DFT results

ordered ZnSe₀.₅Te₀.₅ [R3m], antimony atom occupying a selenium lattice site, site fraction 1/7 by LDA → calculated maximum bandgap in the neighbourhood of the Fermi energy 0.670 eV, calculated E_LUMO − E_HOMO 0.000 eV [measured: undoped ZnSe0.5Te0.5 (alloy, F-43m): band gap = 2.3 eV]
lutecium (Lu) [P6₃/mmc], (112̄0)-oriented surface, 10.4 Å thick layer by PBEsol → density of states within about 0.2 eV of the Fermi energy 1.714 states/eV per atom
Ga2AlP3 [Imm2], (100) surface, 5.8 Å film by SCAN (remark: doubtful: it includes the strain energy of another functional's geometry) → surface formation energy 1.03 J/m2
α-PbO [P4/nmm], Ga substituting for Pb, 1 in 16 by rev-vdW-DF2 → cell parameter a 4.010 angstrom, c 5.002 angstrom, mean dopant–neighbour distance over the 4 closest atoms 2.019 angstrom, ΔV/V (per-atom volumes) -1.831 %